rhombohedral ZnAl2C (space group R-3m)
functional: vdW-DF3-opt2
remark: doubtful: it includes the strain energy of another functional's geometry
enthalpy of formation: 0.07 eV per atom

orthorhombic RhAlCu2 (space group Pmm2)
functional: DFT-PBEsol
enthalpy of formation: -0.26 eV per atom

rhombohedral P4Te3 (space group R-3m)
functional: WC
remark: doubtful: it includes the strain energy of another functional's geometry
enthalpy of formation: 0.20 eV per atom

hexagonal CaNi3Si2 (space group P6/mmm)
functional: BLYP
enthalpy of formation: -0.50 eV per atom

trigonal CaYCu2Sn2 (space group P-3m1)
functional: DFT-HSE06
enthalpy of formation: -0.59 eV per atom

cubic Ti3Si (space group Pm-3n)
functional: MS-B86bl
enthalpy of formation: -0.42 eV per atom

In3B2NAs4 (space group Imm2)
functional: DFT (LDA)
remark: doubtful: it includes the strain energy of another functional's geometry
enthalpy of formation: 0.23 eV per atom

monoclinic Ti3Nb2V2 (space group C2/m)
functional: DFT-HSE06
enthalpy of formation: 0.07 eV per atom